Computed values

BN(C(CH₃)(NCH₃))(CH₃)* → Me-amd* + B* on Cu(111), Me-amd: N,N'-dimethylacetamidinate by r²SCAN+rVV10//rev-vdW-DF2 (remark: the same calculation in rev-vdW-DF2 missed its lab check) → activation barrier from the adsorbed reactant 1.98 eV
decomposition of chemisorbed or physisorbed SiH₃I to surface-bound SiH₃ and I on Ni/Si-terminated NiSi(111) by optB88-vdW//rev-vdW-DF2 (remark: the same calculation in rev-vdW-DF2 missed its lab check; the saddle is mainly another motion than the bond's breaking) → activation barrier from the adsorbed reactant 0.26 eV, energy of the transition state relative to the gas-phase reactant -0.32 eV
CN* → C* + N* on Rh(111) by optB88-vdW//rev-vdW-DF2 (remark: the same calculation in rev-vdW-DF2 missed its lab check) → activation barrier from the adsorbed reactant 1.52 eV
the reaction Ta(NH3)Cp(CO)* → Ta(NH2)Cp(CO)* + H* on N-terminated ε-TaN(10-11) by rev-vdW-DF2 (remark: this method missed its lab check; the barrier may be far too high, as the path may not begin at the reactant's lowest pose) → activation barrier from the adsorbed reactant 1.07 eV